Simulation summary

## Y7Co6Sn23 in P-3m1
r2SCAN results
density of states at the Fermi energy including spin-orbit interaction: 0.26 per eV per atom

## CeMnIrSi2 in I-4m2
r2SCAN results
Ce 5d contribution to N(E_F) in states per eV per Ce atom: 0.39
Ce 4f contribution to N(E_F) in states per eV per Ce atom: 1.83
Mn 3d contribution to N(E_F) in states per eV per Mn atom: 0.34
Ir 5d contribution to N(E_F) in states per eV per Ir atom: 0.33
Si 3p contribution to N(E_F) in states per eV per Si atom: 0.15